Simulation summary

Formula, Symmetry, System, Functional, Average nearest-neighbor distance ⟨d_NN⟩ [Å], Average distance from the Ru site to its 6 nearest neighbors [Å]
Ru2AlO4, Fd-3m, on the lattice of Fe2AlO4, DFT-PBEsol, 1.857, 2.075